Relaxed structures from a DFT study of a Si vacancy near the interface of HfO2/SiO2 on Si0.75Ge0.25(001) strained to Si

They can include metastable forms and reference structures, such as a clean host or a free molecule. Learned potentials proposed many of the starting structures, and made any amorphous part.

A periodic cell (Ge22H4Hf33O130Si99, charge +1, net moment 1 μB), relaxed in HSE06:
288
Lattice="10.8885 0 0 0 10.8885 0 1.0626 -0.3853 38.1647" pbc="T T T"
O 2.831 2.829 0.104
Si 4.055 3.895 0.215
O 8.388 8.138 0.218
Si 9.501 9.311 0.237
Si 1.604 1.795 0.324
Si 2.057 7.101 0.293
Si 4.14 9.439 0.353
Si 7.526 1.822 0.485
Si 9.147 3.602 0.491
Si 7.203 7.085 0.495
Si 0.299 8.18 1.509
Ge 2.849 0.086 1.585
Si 5.71 2.806 1.618
Si 8.515 0.093 1.695
Ge 8.295 5.407 1.75
Si 3.12 5.549 1.653
Ge 0.077 2.793 1.775
Ge 5.654 8.378 1.853
Si 4.305 1.444 2.894
Si 9.831 6.81 2.92
Ge 1.606 4.227 2.963
Si 1.558 9.525 3.004
Si 4.384 6.829 3.147
Si 9.826 1.305 3.175
Si 6.945 4.084 3.155
Ge 7.001 9.948 3.291
Si 8.339 2.639 4.404
Ge 2.96 2.707 4.405
Si 0.176 5.47 4.448
Si 2.922 8.168 4.392
Ge 8.417 8.178 4.385
Si 5.673 5.452 4.529
Si 0.276 10.821 4.481
Si 6.943 1.053 5.438
Si 1.581 6.785 5.746
Si 1.601 1.322 5.817
Si 9.717 4.026 5.771
Si 4.3 4.063 5.788
Si 7.065 6.799 5.831
Si 4.256 9.452 5.843
Si 9.807 9.46 5.797
Ge 5.627 2.487 6.97
Si 0.208 2.681 7.149
Ge 8.332 10.802 7.07
Si 2.962 -0.019 7.178
Ge 2.918 5.411 7.164
Si 8.409 5.405 7.159
Ge 0.209 8.06 7.188
Si 5.664 8.125 7.182
Ge 6.995 3.962 8.432
Si 9.711 1.307 8.476
Si 1.543 4.041 8.54
Si 4.322 6.742 8.547
Si 4.31 1.296 8.56
Si 9.722 6.721 8.596
Ge 1.576 9.488 8.552
Si 7.015 9.471 8.551
Si 11.009 -0.071 9.874
Si 5.698 -0.038 9.919
Ge 8.356 2.624 9.921
Si 2.958 2.726 9.872
Si 5.636 5.335 9.88
Si 11.1 5.38 9.943
Si 8.36 8.111 9.928
Ge 2.979 8.107 9.958
Si 1.544 1.323 11.085
Si 6.978 6.726 11.232
Si 4.309 4.037 11.335
Si 9.697 4.045 11.261
Si 1.563 6.741 11.316
Si 4.384 9.498 11.278
Si 9.689 9.475 11.333
Si 7.001 1.276 11.381
Ge 2.95 0.043 12.48
Ge 11.054 2.583 12.513
Si 5.658 2.663 12.742
Ge 8.328 5.406 12.669
Si 2.986 5.47 12.679
Ge 5.687 8.099 12.712
Si 11.094 8.117 12.659
Si 8.334 -0.094 12.776
Ge 1.56 4.008 13.845
Si 1.639 9.532 13.85
Si 9.76 1.251 14.042
Si 9.736 6.788 14.049
Si 4.278 1.27 14.051
Si 6.974 4.04 14.139
Si 4.235 6.849 14.168
Ge 7.033 9.441 14.312
Si 2.634 2.448 15.21
Si 10.911 5.147 15.193
Si 0.542 0.116 15.272
Si 8.7 2.904 15.297
Si 3.252 8.713 15.328
Si 5.839 5.7 15.435
Si 5.053 10.347 15.354
Si 8.257 7.77 15.611
O 1.563 1.317 15.689
O 9.807 4.039 15.738
O 7.071 6.684 15.85
H 0.786 5.75 16.303
O 8.169 2.146 16.639
O 3.036 3.256 16.552
O 11.193 10.195 16.677
H 5.312 -0.114 16.758
O 2.482 8.619 16.8
O 5.115 5.365 16.851
O 8.902 8.025 17.097
Si 1.281 9.328 17.663
O 6.477 3.517 18.01
Si 7.859 2.684 18.138
Si 2.579 3.343 18.103
O 10.041 5.88 18.142
O 1.065 3.955 18.22
Si 5.314 4.609 18.26
Si 9.793 7.465 18.348
O 11.226 8.211 18.347
O 9.223 3.444 18.608
O 2.652 1.866 18.72
O 3.826 4.169 18.757
Si 10.498 4.46 18.797
O 1.954 10.236 18.816
O 7.452 1.48 19.106
O 5.939 5.528 19.433
Si 2.043 0.726 19.671
O 9.024 7.725 19.774
O 11.426 1.23 20.033
O 6.642 10.067 20.128
Si 7.51 0.536 20.404
O 10.699 4.696 20.366
O 9.101 0.244 20.607
O 2.903 0.565 21.019
Si 6.363 5.174 20.96
Si 10.369 1.015 21.21
O 7.804 4.523 21.245
Si 9.188 7.976 21.374
Hf 5.976 8.791 21.456
O 5.255 4.157 21.595
O 6.353 6.651 21.647
O 7.044 1.209 21.786
O 3.23 5.761 21.834
O 10.345 8.939 21.763
O 10.016 2.404 22.046
Hf 9.694 4.454 21.985
O 4.131 8.231 22.037
O 9.302 6.565 22.221
O 7.838 8.545 22.181
O 2.83 3.15 22.328
O 1.539 7.705 22.315
Si 3.866 4.37 22.358
O 11.025 0.274 22.494
Si 2.999 7.191 22.534
O 5.402 10.255 22.737
Hf 3.11 1.041 22.93
O 11.255 4.805 23.308
Hf 0.681 9.237 23.287
O 2.577 9.963 23.443
Hf 7.558 6.634 23.476
Hf 6.558 0.854 23.679
O 4.867 1.937 23.726
O 1.563 1.827 23.88
O 3.821 4.599 24.013
O 6.448 5.015 23.99
Hf 10.416 1.55 24.106
O 8.833 4.868 24.103
O 8.385 1.991 24.158
O 3.332 7.215 24.207
O 5.861 7.613 24.194
Hf 1.82 3.837 24.338
Hf 4.425 9.199 24.286
O 11.439 7.837 24.822
Hf 10.403 6.04 24.886
O 8.703 7.444 24.935
O 10.621 10.624 24.898
O 6.193 10.166 25.059
O 3.684 0.345 25.228
Hf 7.478 3.615 25.177
Hf 5.019 5.927 25.151
O 10.982 3.07 25.421
O 1.352 5.493 25.614
O 6.551 1.69 25.682
Hf 4.512 2.203 25.857
O 2.688 3.019 26.058
O 5.563 4.02 26.098
Hf 2.132 7.326 26.173
O 3.684 8.784 26.184
O 6.67 6.291 26.493
O 3.731 6.038 26.674
O 8.589 9.782 26.677
O 9.766 6.014 26.764
Hf 6.809 -0.226 26.914
Hf 8.281 7.596 26.934
Hf 10.508 10.444 26.95
O 1.435 0.789 27.03
O 1.26 9.136 27.035
O 7.961 3.77 27.074
Hf 2.999 10.485 27.065
O 9.909 1.472 27.216
Hf 0.915 2.727 27.322
O 4.665 0.924 27.509
O 6.489 8.845 27.731
Hf 6.489 4.941 28.057
O 1.908 6.908 28.229
O 9.958 7.95 28.176
O 7.234 1.163 28.343
O 10.362 3.935 28.372
Hf 8.849 2.518 28.543
O 2.219 3.799 28.491
O 4.886 3.71 28.642
Hf 3.358 5.483 28.656
O 8.008 6.191 28.706
Hf 9.941 5.884 28.901
O 5.193 6.423 29.014
O 2.757 9.725 29.032
O 10.6 10.342 29.035
Hf 0.814 8.53 29.137
Hf 5.568 1.903 29.358
O 0.895 1.891 29.531
O 7.276 3.492 29.576
Hf 5.75 8.356 29.555
O 5.375 10.507 29.811
O 3.708 1.534 30.071
O 11.033 6.968 30.285
O 9.238 1.888 30.436
Hf 2.327 2.992 30.375
O 2.863 5.13 30.546
O 7.355 8.232 30.552
Hf 10.866 0.507 30.739
Hf 3.58 10.388 30.679
O 9.521 4.658 30.953
O 0.899 9.384 31.048
O 4.402 8.512 31.075
O 5.841 2.513 31.411
Hf 7.903 3.272 31.559
O 1.926 0.878 31.765
O 1.045 3.712 31.854
Si 7.697 8.443 32.112
O 3.499 3.421 32.234
Si 10.567 4.524 32.163
O 7.068 4.947 32.299
Hf 11.144 7.897 32.303
O 9.871 0.113 32.445
O 2.387 7.244 32.43
O 9.158 7.891 32.381
O 7.447 9.991 32.482
Hf 2.501 5.219 32.619
Si 4.815 2.623 32.673
O 7.822 1.748 32.817
O 11.231 5.849 32.789
O 6.502 7.624 32.945
O 3.191 9.873 32.874
Si 8.403 0.277 33.085
O 4.231 1.153 33.062
O 4.724 5.988 33.135
Hf 4.046 7.989 33.123
Si 2.723 0.508 33.15
O 9.772 3.65 33.308
Si 6.37 5.978 33.289
O 5.427 3.325 34.015
O 11.178 8.721 34.122
O 1.896 0.839 34.463
O 2.42 5.242 34.591
O 8.259 0.082 34.712
O 7.156 5.892 34.725
Si 9.965 3.481 34.95
O 3.404 7.662 34.994
O 11.5 2.937 35.296
O 8.803 2.507 35.476
O 3.485 2.561 35.519
Si 5.112 2.801 35.53
O 9.255 7.489 35.471
Si 1.948 1.996 35.597
O 9.561 4.925 35.558
Si 2.44 6.493 35.602
Si 10.753 8.157 35.555
Si 7.808 1.247 35.724
O 6.196 1.579 35.69
Si 8.441 6.11 35.7
O 11.829 7.016 35.946
O 5.459 3.792 36.791
O 10.803 9.24 36.813
O 1.875 1.273 37.055
O 2.885 5.922 37.07
O 8.119 0.767 37.235
O 7.795 6.128 37.207
H 5.882 9.615 37.324
H 10.75 3.663 37.365
O 4.148 7.908 38.043

A periodic cell (Ge22H4Hf33O130Si99), relaxed in HSE06:
288
Lattice="10.8885 0 0 0 10.8885 0 1.0626 -0.3853 38.1647" pbc="T T T"
O 2.779 2.84 0.11
Si 4.034 3.872 0.237
O 8.404 8.049 0.156
Si 4.039 9.342 0.225
Si 9.48 9.262 0.224
Si 1.967 7.035 0.302
Si 1.591 1.76 0.351
Si 7.228 6.974 0.435
Si 7.549 1.847 0.458
Si 9.184 3.603 0.502
Ge 2.881 0.06 1.517
Si 0.267 8.16 1.548
Si 8.465 0.054 1.626
Si 5.692 2.764 1.582
Ge 5.595 8.222 1.619
Si 3.076 5.526 1.676
Ge 10.936 2.73 1.826
Ge 8.299 5.365 1.794
Si 4.54 1.165 2.872
Ge 1.609 4.16 3.01
Si 9.773 6.84 2.968
Si 1.585 9.551 2.992
Ge 6.732 9.918 2.963
Si 4.368 6.844 3.129
Si 9.714 1.244 3.2
Si 6.89 4.04 3.161
Ge 3.088 2.59 4.338
Ge 8.262 8.305 4.325
Si 3.083 8.356 4.41
Si 8.17 2.525 4.459
Si 0.2 5.505 4.453
Si 5.652 5.461 4.528
Si 0.265 10.833 4.478
Si 9.663 4.017 5.75
Si 1.642 6.907 5.718
Ge 6.607 0.994 5.798
Si 1.619 1.349 5.796
Si 4.287 4.055 5.8
Si 7.037 6.849 5.819
Si 9.728 9.513 5.771
Si 4.564 9.807 5.863
Si 0.209 2.721 7.129
Si 8.4 5.449 7.144
Ge 2.909 5.467 7.136
Ge 11.076 8.123 7.144
Ge 8.341 -0.051 7.178
Si 2.996 0.068 7.202
Si 5.562 2.668 7.171
Si 5.693 8.209 7.205
Si 9.734 1.367 8.509
Si 1.53 4.102 8.528
Ge 6.98 4.063 8.488
Si 4.313 6.811 8.529
Ge 1.578 9.547 8.524
Si 4.277 1.41 8.637
Si 9.727 6.767 8.579
Si 7.045 9.49 8.633
Si 5.693 0.022 9.936
Si 11.032 -0.015 9.886
Ge 8.354 2.688 9.935
Si 2.916 2.81 9.925
Si 5.628 5.438 9.909
Si 11.093 5.432 9.941
Ge 2.96 8.158 9.949
Si 8.387 8.133 9.973
Si 1.532 1.382 11.123
Si 9.694 4.101 11.274
Si 1.558 6.791 11.321
Si 6.98 6.784 11.276
Si 9.71 9.525 11.348
Si 4.371 9.55 11.277
Si 7.002 1.331 11.395
Si 4.302 4.117 11.354
Ge 2.949 0.094 12.494
Ge 11.037 2.637 12.539
Si 5.654 2.722 12.749
Ge 8.324 5.449 12.693
Si 2.976 5.531 12.702
Ge 5.679 8.165 12.728
Si 11.1 8.164 12.679
Si 8.339 -0.044 12.785
Ge 1.556 4.057 13.865
Si 1.647 9.579 13.868
Si 4.28 1.32 14.06
Si 9.757 1.296 14.064
Si 9.736 6.833 14.066
Si 6.973 4.082 14.156
Si 4.236 6.902 14.184
Ge 7.034 9.497 14.326
Si 2.632 2.489 15.218
Si 10.904 5.188 15.213
Si 0.543 0.159 15.286
Si 8.695 2.945 15.313
Si 3.261 8.763 15.344
Si 5.84 5.744 15.443
Si 5.057 10.404 15.371
Si 8.251 7.815 15.62
O 1.562 1.36 15.716
O 9.8 4.08 15.77
O 7.063 6.733 15.876
H 0.775 5.79 16.328
O 3.045 3.286 16.569
O 8.162 2.182 16.657
O 11.193 10.235 16.694
H 5.311 -0.049 16.774
O 2.482 8.65 16.816
O 5.123 5.389 16.864
O 8.899 8.058 17.114
Si 1.279 9.357 17.668
Si 2.581 3.37 18.113
O 6.465 3.529 18.053
Si 7.855 2.706 18.154
O 1.062 3.973 18.233
O 10.04 5.906 18.165
Si 5.309 4.634 18.27
Si 9.792 7.494 18.355
O 11.223 8.244 18.362
O 9.217 3.469 18.633
O 2.66 1.897 18.742
O 3.82 4.204 18.774
Si 10.496 4.481 18.805
O 1.957 10.258 18.828
O 7.462 1.491 19.119
O 5.937 5.555 19.446
Si 2.05 0.747 19.677
O 9.021 7.743 19.787
O 11.433 1.248 20.047
O 6.65 10.07 20.134
Si 7.518 0.54 20.41
O 10.705 4.708 20.378
O 9.109 0.244 20.615
O 2.911 0.572 21.026
Si 6.366 5.179 20.963
Si 10.375 1.018 21.218
O 7.806 4.525 21.249
Si 9.187 7.978 21.385
Hf 5.983 8.79 21.457
O 5.259 4.158 21.596
O 6.359 6.652 21.661
O 7.053 1.204 21.796
O 3.231 5.758 21.834
O 10.344 8.938 21.782
Hf 9.697 4.453 21.988
O 4.139 8.225 22.041
O 10.019 2.402 22.059
O 9.303 6.564 22.229
O 7.838 8.547 22.196
O 2.837 3.145 22.334
O 1.544 7.704 22.315
Si 3.87 4.368 22.357
O 11.032 0.272 22.498
Si 3.004 7.188 22.535
O 5.403 10.251 22.74
Hf 3.121 1.033 22.935
O 11.261 4.798 23.312
Hf 0.687 9.232 23.295
O 2.584 9.957 23.447
Hf 7.562 6.628 23.484
Hf 6.564 0.843 23.686
O 4.875 1.93 23.736
O 1.571 1.816 23.883
O 3.825 4.599 24.011
O 6.455 5.004 23.988
Hf 10.423 1.539 24.113
O 8.839 4.859 24.107
O 8.392 1.978 24.165
O 3.336 7.209 24.207
O 5.866 7.602 24.206
Hf 1.829 3.826 24.339
Hf 4.431 9.19 24.291
O 11.447 7.825 24.825
Hf 10.409 6.028 24.89
O 8.711 7.433 24.943
O 10.627 10.608 24.898
O 6.206 10.15 25.058
O 3.699 0.326 25.234
Hf 7.483 3.603 25.177
Hf 5.027 5.914 25.153
O 10.991 3.058 25.422
O 1.36 5.48 25.616
O 6.559 1.673 25.689
Hf 4.522 2.182 25.87
O 2.699 3.002 26.054
O 5.569 4.003 26.094
Hf 2.141 7.311 26.173
O 3.695 8.768 26.189
O 6.682 6.264 26.492
O 3.739 6.02 26.67
O 8.596 9.76 26.683
O 9.773 5.992 26.766
Hf 6.814 -0.252 26.919
Hf 8.288 7.573 26.944
O 1.446 0.766 27.022
O 1.269 9.114 27.037
Hf 10.515 10.421 26.952
O 7.971 3.748 27.072
Hf 3.008 10.463 27.077
O 9.918 1.448 27.208
Hf 0.924 2.703 27.323
O 4.68 0.892 27.512
O 6.493 8.818 27.729
Hf 6.497 4.912 28.059
O 1.927 6.892 28.229
O 9.963 7.927 28.182
O 7.248 1.133 28.346
O 10.374 3.907 28.362
Hf 8.86 2.492 28.542
O 2.229 3.778 28.482
O 4.895 3.673 28.632
Hf 3.365 5.462 28.654
O 8.013 6.166 28.704
Hf 9.945 5.852 28.908
O 5.203 6.391 29.008
O 2.763 9.706 29.039
O 10.611 10.32 29.032
Hf 0.82 8.502 29.14
Hf 5.581 1.874 29.365
O 0.912 1.86 29.52
O 7.285 3.46 29.571
Hf 5.752 8.327 29.558
O 5.39 10.477 29.816
O 3.718 1.499 30.063
O 11.052 6.931 30.275
O 9.258 1.866 30.429
Hf 2.345 2.964 30.364
O 2.884 5.099 30.538
O 7.361 8.194 30.541
Hf 10.882 0.478 30.743
Hf 3.596 10.357 30.692
O 9.53 4.644 30.912
O 0.895 9.35 31.047
O 4.404 8.476 31.07
O 5.841 2.491 31.406
Hf 7.916 3.236 31.559
O 1.933 0.836 31.768
O 1.052 3.681 31.82
Si 10.572 4.491 32.124
Si 7.702 8.397 32.104
O 3.497 3.379 32.224
O 7.068 4.916 32.259
Hf 11.15 7.86 32.308
O 9.868 0.085 32.433
O 2.388 7.206 32.429
O 9.162 7.84 32.361
O 7.454 9.943 32.473
Hf 2.505 5.18 32.618
Si 4.817 2.59 32.674
O 7.806 1.698 32.786
O 11.231 5.805 32.773
O 6.502 7.582 32.93
O 3.202 9.831 32.874
O 4.239 1.111 33.04
Si 8.4 0.238 33.077
O 4.725 5.945 33.112
Hf 4.044 7.943 33.139
Si 2.731 0.465 33.158
O 9.765 3.583 33.234
Si 6.372 5.933 33.266
O 5.418 3.3 34.012
O 11.171 8.703 34.104
O 1.909 0.777 34.474
O 2.422 5.181 34.579
O 8.252 0.055 34.698
O 7.173 5.835 34.684
Si 9.976 3.427 34.892
O 3.408 7.578 34.992
O 11.497 2.874 35.242
O 8.783 2.494 35.41
O 9.619 4.897 35.445
O 9.248 7.452 35.419
O 3.479 2.515 35.497
Si 5.101 2.777 35.538
Si 10.744 8.123 35.537
Si 1.944 1.948 35.605
Si 8.476 6.048 35.642
Si 2.423 6.421 35.61
Si 7.801 1.231 35.706
O 6.189 1.554 35.667
O 11.812 6.966 35.887
O 5.431 3.765 36.794
O 10.801 9.191 36.792
O 1.852 1.262 37.067
O 2.798 5.826 37.082
O 7.869 5.978 37.146
O 8.138 0.778 37.206
H 5.744 9.509 37.168
H 10.786 3.704 37.383
O 3.968 7.876 37.945

A periodic cell (Ge22H4Hf33O130Si99, net moment 2 μB), relaxed in HSE06:
288
Lattice="10.8885 0 0 0 10.8885 0 1.0626 -0.3853 38.1647" pbc="T T T"
O 2.827 2.786 0.092
Si 4.053 3.847 0.241
O 8.357 8.1 0.155
Si 9.458 9.286 0.233
Si 1.611 1.742 0.344
Si 1.976 7.039 0.302
Si 4.056 9.349 0.271
Si 7.202 7.009 0.444
Si 7.54 1.836 0.48
Si 9.176 3.597 0.502
Si 0.248 8.162 1.523
Ge 2.882 0.049 1.562
Si 5.702 2.75 1.625
Si 8.448 0.064 1.681
Si 3.079 5.501 1.653
Ge 5.593 8.248 1.695
Ge 0.074 2.736 1.792
Ge 8.295 5.39 1.758
Si 4.511 1.185 2.936
Ge 1.613 4.156 3.003
Si 9.769 6.84 2.955
Si 1.547 9.524 2.985
Si 4.348 6.801 3.123
Ge 6.746 9.922 3.087
Si 9.758 1.276 3.187
Si 6.923 4.073 3.151
Ge 3.069 2.603 4.361
Si 8.34 2.686 4.432
Si 0.191 5.494 4.436
Si 2.929 8.192 4.38
Ge 8.282 8.28 4.352
Si 5.654 5.452 4.525
Si 0.263 10.829 4.473
Ge 6.901 1.26 5.694
Si 1.577 6.827 5.74
Si 1.612 1.336 5.797
Si 4.294 4.054 5.803
Si 9.731 4.072 5.77
Si 7.036 6.828 5.822
Si 4.278 9.496 5.82
Si 9.743 9.506 5.775
Si 0.222 2.711 7.138
Si 5.604 2.669 7.13
Ge 2.909 5.442 7.147
Si 2.979 0.02 7.17
Ge 8.362 -0.035 7.152
Si 8.404 5.449 7.154
Ge 11.069 8.111 7.156
Si 5.655 8.161 7.185
Si 9.747 1.355 8.515
Si 1.541 4.078 8.54
Ge 6.981 4.062 8.492
Si 4.311 6.778 8.545
Ge 1.567 9.536 8.534
Si 4.31 1.367 8.568
Si 9.718 6.767 8.591
Si 7.013 9.501 8.57
Si 5.693 0.009 9.92
Si 11.033 -0.026 9.9
Ge 8.356 2.677 9.928
Si 2.949 2.768 9.89
Si 5.63 5.418 9.925
Si 11.095 5.421 9.939
Ge 2.96 8.145 9.946
Si 8.36 8.149 9.942
Si 1.552 1.367 11.115
Si 4.306 4.083 11.349
Si 9.696 4.09 11.27
Si 1.558 6.779 11.318
Si 6.979 6.787 11.268
Si 4.373 9.54 11.27
Si 9.693 9.516 11.342
Si 7.002 1.318 11.384
Ge 2.957 0.081 12.495
Ge 11.05 2.628 12.526
Si 5.658 2.703 12.75
Ge 8.328 5.447 12.683
Si 2.978 5.511 12.69
Ge 5.68 8.159 12.726
Si 11.092 8.153 12.669
Si 8.335 -0.052 12.784
Ge 1.558 4.047 13.862
Si 1.642 9.568 13.86
Si 4.285 1.305 14.064
Si 9.762 1.29 14.052
Si 6.976 4.075 14.148
Si 9.737 6.824 14.063
Si 4.235 6.888 14.175
Ge 7.031 9.49 14.328
Si 2.634 2.478 15.215
Si 10.907 5.181 15.21
Si 0.544 0.151 15.279
Si 8.701 2.939 15.306
Si 3.255 8.748 15.337
Si 5.84 5.735 15.437
Si 5.053 10.387 15.377
Si 8.251 7.807 15.617
O 1.564 1.35 15.711
O 9.804 4.074 15.767
O 7.064 6.723 15.871
H 0.778 5.784 16.324
O 3.045 3.278 16.565
O 8.17 2.175 16.65
O 11.192 10.228 16.688
H 5.299 -0.076 16.785
O 2.479 8.641 16.811
O 5.12 5.386 16.858
O 8.897 8.05 17.112
Si 1.278 9.351 17.663
O 6.477 3.535 18.038
Si 7.861 2.702 18.147
Si 2.584 3.364 18.109
O 1.068 3.971 18.234
O 10.041 5.9 18.163
Si 5.314 4.631 18.263
Si 9.791 7.488 18.352
O 11.221 8.239 18.359
O 9.224 3.46 18.629
O 2.66 1.889 18.737
O 3.827 4.193 18.77
Si 10.5 4.477 18.803
O 1.954 10.253 18.825
O 7.457 1.494 19.117
O 5.937 5.551 19.442
Si 2.048 0.742 19.674
O 9.021 7.739 19.785
O 11.434 1.247 20.045
O 6.65 10.072 20.133
Si 7.517 0.543 20.407
O 10.705 4.706 20.376
O 9.108 0.248 20.611
O 2.909 0.57 21.023
Si 6.366 5.179 20.961
Si 10.375 1.02 21.216
O 7.806 4.527 21.248
Si 9.188 7.978 21.382
Hf 5.982 8.791 21.455
O 5.259 4.16 21.597
O 6.358 6.653 21.658
O 7.051 1.207 21.794
O 3.231 5.76 21.834
O 10.343 8.939 21.779
Hf 9.697 4.455 21.986
O 4.138 8.228 22.042
O 10.019 2.404 22.057
O 9.303 6.566 22.228
O 7.838 8.547 22.193
O 2.836 3.148 22.332
O 1.544 7.706 22.315
Si 3.869 4.37 22.357
O 11.03 0.273 22.497
Si 3.003 7.19 22.535
O 5.404 10.252 22.738
Hf 3.118 1.036 22.932
O 11.259 4.801 23.311
Hf 0.686 9.235 23.294
O 2.582 9.959 23.446
Hf 7.561 6.63 23.483
Hf 6.563 0.846 23.684
O 4.873 1.931 23.733
O 1.57 1.82 23.882
O 3.824 4.6 24.011
O 6.453 5.007 23.989
Hf 10.422 1.543 24.111
O 8.837 4.862 24.107
O 8.39 1.982 24.164
O 3.335 7.212 24.207
O 5.865 7.605 24.205
Hf 1.827 3.829 24.339
Hf 4.43 9.193 24.289
O 11.445 7.828 24.824
Hf 10.408 6.032 24.889
O 8.709 7.436 24.941
O 10.627 10.613 24.898
O 6.204 10.154 25.057
O 3.696 0.33 25.233
Hf 7.482 3.606 25.178
Hf 5.025 5.917 25.153
O 10.989 3.061 25.422
O 1.359 5.484 25.616
O 6.557 1.677 25.687
Hf 4.52 2.186 25.867
O 2.697 3.006 26.055
O 5.567 4.007 26.095
Hf 2.139 7.315 26.174
O 3.693 8.772 26.188
O 6.68 6.27 26.492
O 3.737 6.025 26.671
O 8.595 9.766 26.681
O 9.772 5.997 26.767
Hf 6.812 -0.245 26.918
Hf 8.286 7.579 26.942
O 1.444 0.771 27.023
O 1.268 9.12 27.037
Hf 10.514 10.426 26.952
O 7.969 3.754 27.073
Hf 3.006 10.468 27.075
O 9.916 1.454 27.21
Hf 0.923 2.709 27.324
O 4.677 0.9 27.511
O 6.492 8.825 27.729
Hf 6.496 4.919 28.06
O 1.924 6.897 28.229
O 9.962 7.933 28.18
O 7.245 1.141 28.344
O 10.371 3.915 28.365
Hf 8.858 2.499 28.543
O 2.228 3.783 28.484
O 4.894 3.683 28.634
Hf 3.364 5.467 28.655
O 8.012 6.173 28.707
Hf 9.944 5.86 28.908
O 5.202 6.399 29.009
O 2.761 9.712 29.039
O 10.609 10.325 29.032
Hf 0.819 8.509 29.141
Hf 5.58 1.881 29.365
O 0.908 1.869 29.521
O 7.284 3.467 29.573
Hf 5.753 8.335 29.558
O 5.389 10.485 29.814
O 3.716 1.509 30.063
O 11.047 6.94 30.277
O 9.254 1.871 30.43
Hf 2.341 2.971 30.369
O 2.878 5.106 30.539
O 7.362 8.209 30.544
Hf 10.879 0.485 30.742
Hf 3.595 10.365 30.689
O 9.529 4.645 30.925
O 0.893 9.358 31.048
O 4.404 8.486 31.07
O 5.842 2.495 31.408
Hf 7.914 3.244 31.562
O 1.931 0.849 31.764
O 1.051 3.689 31.831
Si 10.572 4.498 32.139
Si 7.7 8.409 32.108
O 3.501 3.391 32.227
O 7.062 4.923 32.261
Hf 11.148 7.871 32.313
O 9.869 0.09 32.434
O 2.388 7.217 32.428
O 9.16 7.851 32.364
O 7.453 9.954 32.482
Hf 2.506 5.191 32.621
Si 4.818 2.598 32.676
O 7.813 1.709 32.794
O 11.231 5.818 32.776
O 6.499 7.591 32.93
O 3.196 9.841 32.868
O 4.237 1.119 33.039
Si 8.403 0.247 33.084
O 4.721 5.955 33.117
Hf 4.043 7.955 33.137
Si 2.728 0.477 33.153
O 9.77 3.6 33.258
Si 6.369 5.943 33.268
O 5.423 3.301 34.016
O 11.167 8.714 34.11
O 1.906 0.793 34.468
O 2.411 5.203 34.58
O 8.263 0.062 34.706
O 7.171 5.846 34.684
Si 9.975 3.439 34.915
O 3.403 7.6 34.991
O 11.501 2.885 35.261
O 8.788 2.496 35.428
O 9.246 7.461 35.426
O 3.483 2.526 35.499
Si 5.109 2.774 35.542
O 9.603 4.904 35.478
Si 10.738 8.142 35.547
Si 1.95 1.954 35.607
Si 2.42 6.444 35.61
Si 7.807 1.231 35.718
O 6.194 1.548 35.666
Si 8.463 6.065 35.655
O 11.813 6.993 35.906
O 5.454 3.754 36.801
O 10.784 9.216 36.799
O 1.873 1.243 37.06
O 2.81 5.843 37.075
O 8.134 0.776 37.221
O 7.831 6.024 37.151
H 5.769 9.52 37.221
H 10.761 3.672 37.369
O 3.997 7.876 37.974
